First-principles data

Mn2IrNi3Ga2 (P-4m2, tetragonal) / SevenNet-l3i5 (machine-learned potential) (remark: without LO-TO splitting) / top zone-centre optical mode: 238 cm^-1
TaZn3 (P-6m2, hexagonal) / PET-OMat-S (machine-learned potential) (remark: without LO-TO splitting) / top zone-centre optical mode: 210 cm^-1
BAl6P6Sb (R3m) / PET-OMAD-S (machine-learned potential) (remark: without LO-TO splitting) / top zone-centre optical mode: 700 cm^-1
NbAlRu (Pmma, orthorhombic) / DFT (PBEsol) (remark: without LO-TO splitting) / top zone-centre optical mode: 339 cm^-1
Nb3Mo2WC2N4 (Cm, monoclinic) / MACE-MPA-0 (machine-learned potential) (remark: without LO-TO splitting) / top zone-centre optical mode: 609 cm^-1
AgW3 (Fm-3m, cubic) / DFT (LDA) (remark: without LO-TO splitting) / top zone-centre optical mode: 168 cm^-1
Li2ZnGeSe4 (Pmn2_1, orthorhombic) / PET-OMAD-S (machine-learned potential) (remark: without LO-TO splitting) / top zone-centre optical mode: 376 cm^-1
Mg2Cd3S4Se (I-4m2, tetragonal) / DFT (r2SCAN) (remark: without LO-TO splitting) / top zone-centre optical mode: 364 cm^-1
Sn2PbCdS4 (Cmmm, orthorhombic) / PET-OMat-S (machine-learned potential) (remark: without LO-TO splitting) / top zone-centre optical mode: 229 cm^-1
rock-salt LuBi (Fm-3m) / DFT (r2SCAN) (remark: without LO-TO splitting) / top zone-centre optical mode: 117 cm^-1
NbPt (Pm-3m, cubic) / DFT (PBEsol) (remark: without LO-TO splitting) / top zone-centre optical mode: 34 cm^-1
C8H4N2S2 (P2_1/c, monoclinic), at 2 GPa / rVV10 (remark: without LO-TO splitting) / top zone-centre optical mode: 3151 cm^-1
BaTeH6 (C2) / DFT (r2SCAN) (remark: without LO-TO splitting) / top zone-centre optical mode: 1855 cm^-1
NaCuBrI (P3m1, trigonal), in the AgCuBrI lattice / DFT (r2SCAN) (remark: without LO-TO splitting) / top zone-centre optical mode: 216 cm^-1
NbNi2 (Immm, orthorhombic) / DFT (PBEsol) (remark: without LO-TO splitting) / top zone-centre optical mode: 243 cm^-1
Pt7In (Fm-3m) / MACE-MPA-0 (machine-learned potential) (remark: without LO-TO splitting) / top zone-centre optical mode: 184 cm^-1
C26H10F4S4 (P2_1/c, monoclinic), at 0.5 GPa / PET-MAD-S 1.6+D3(BJ) (machine-learned potential) (remark: without LO-TO splitting) / top zone-centre optical mode: 3220 cm^-1
Fe7Pt (Cmmm) / EAM (force field) (remark: without LO-TO splitting) / top zone-centre optical mode: 317 cm^-1
AsCl3 (R-3, rhombohedral) / HSE06+D3 (remark: without LO-TO splitting) / top zone-centre optical mode: 412 cm^-1
InAlSbAs (Pmm2, orthorhombic) / DFT (PBEsol) (remark: without LO-TO splitting) / top zone-centre optical mode: 323 cm^-1
PdCo2PtIn2 (P3m1, trigonal) / DFT (PBEsol) (remark: without LO-TO splitting) / top zone-centre optical mode: 207 cm^-1
CdZnSe2 (P3m1, trigonal), biaxial ε∥ = -3.6%, (0001) plane / Stillinger-Weber (force field) (remark: without LO-TO splitting) / top zone-centre optical mode: 330 cm^-1
Mg4CdS3Se2 (R3m) / PET-MAD-S 1.6 (machine-learned potential) (remark: without LO-TO splitting) / top zone-centre optical mode: 357 cm^-1
Ca3Ga2O6 (I4/mmm, tetragonal) / DFT (PBEsol) (remark: without LO-TO splitting) / top zone-centre optical mode: 686 cm^-1
GaB2NP2 (P3m1, trigonal) / SevenNet-0 (machine-learned potential) (remark: without LO-TO splitting) / top zone-centre optical mode: 693 cm^-1
TaW3Se8 (P-6m2, hexagonal) / GFN1-xTB (tight binding) (remark: without LO-TO splitting) / top zone-centre optical mode: 308 cm^-1
MgCu2SiSSe3 (Cm, monoclinic) / DFT (PBEsol) (remark: without LO-TO splitting) / top zone-centre optical mode: 457 cm^-1
Y2AuPd3 (P4mm, tetragonal) / hybrid DFT (HSE06) (remark: without LO-TO splitting) / top zone-centre optical mode: 167 cm^-1
ZrTiFe2Ir2Ga2 (P-4m2) / PET-OMat-S (machine-learned potential) (remark: without LO-TO splitting) / top zone-centre optical mode: 305 cm^-1
Sc3Mn2Pd (P4/mmm, tetragonal) / MACE-MPA-0 (machine-learned potential) (remark: without LO-TO splitting) / top zone-centre optical mode: 187 cm^-1
La2Fe3ZnSb4 (P-4m2, tetragonal) / MACE-MPA-0 (machine-learned potential) (remark: without LO-TO splitting) / top zone-centre optical mode: 227 cm^-1
Sc6Si2BC (C2/m) / PET-OMat-S (machine-learned potential) (remark: without LO-TO splitting) / top zone-centre optical mode: 479 cm^-1